First-principles data

Within HSE06, Zn$_{2}$AlBiO$_{6}$ (R3) is found to have a formation enthalpy of -1.60 eV per atom. K$_{2}$TeO$_{4}$ (I4/mmm) was studied in HSE06, where its computed band gap E$_{g}$ equals 2.98 eV. Within HSE06+D3(BJ), CaBi$_{2}$O$_{4}$ (C2/m) is found to have a computed band gap E$_{g}$ of 3.72 eV. Within M06-SX, ZrGeO$_{4}$ (I4$_{1}$md) is found to have a computed band gap E$_{g}$ of 4.44 eV. GaAl$_{5}$Sb$_{6}$ (P3m1) was studied in M06-2X, where its computed band gap E$_{g}$ equals 3.48 eV. Within r²SCAN, Sc2AlN3 (Immm) (-1.5% uniaxial strain along [001]) is found to have an E$_{strain}$ of 3.461 meV per atom and a uniaxial stress (+ tensile, − compressive) of -6.867 GPa. Within PET-OMAD-S+D3(BJ) (machine-learned potential), GaAl$_{4}$P$_{5}$ (I$\bar{4}$) (biaxially strained by +0.8% in the (001) plane) is found to have a direction-averaged lattice contribution to the thermal conductivity at 300 K of 34.48 W m⁻¹ K⁻¹, a lattice thermal conductivity perpendicular to the c axis at 300 K of 35.32 W m⁻¹ K⁻¹, a lattice thermal conductivity in the c direction at 300 K of 32.81 W m⁻¹ K⁻¹ and an isotopically pure lattice thermal conductivity κ$_{pure}$ at 300 K, averaged over x, y and z of 35.05 W m⁻¹ K⁻¹. Within BEEF-vdW, HfZrGa (P4/nmm) is found to have a near-Fermi-level density of states (DOS, window half-width ≈ 0.2 eV) of 0.946 states/eV per atom. Pb$_{3}$Sn$_{2}$S$_{4}$Se (R3m) was studied in HSE06, where its computed band gap E$_{g}$ equals 0.35 eV. Within PET-OMat-S+D3(BJ) (machine-learned potential), Hf$_{4}$TiS$_{6}$Se$_{4}$ (P3m1) (uniaxial strain ε = +1% along [1$\bar{1}$00]) is found to have an average volume per atom of 22.1 Å³ per atom. Within PBEsol, HfZr2GeO8 (Cmm2) is found to have a lowest zone-centre optic mode frequency (negative when imaginary) of 64.78 cm-1, a relative permittivity ε$_{r}$ (electronic contribution, averaged over directions) of 5.002 and a mean long-wavelength refractive index of 2.236. Within r²SCAN, GeSiO$_{4}$ (Cmmm) is found to have a Voigt–Reuss–Hill shear modulus of 182.4 GPa, an aggregate Young's modulus Y (VRH) of 450.4 GPa, a Poisson's ratio (Voigt–Reuss–Hill average) of 0.235, a longitudinal wave velocity of the polycrystalline aggregate of 9.934 km s⁻¹ and a polycrystalline shear wave velocity of 5.849 km s⁻¹.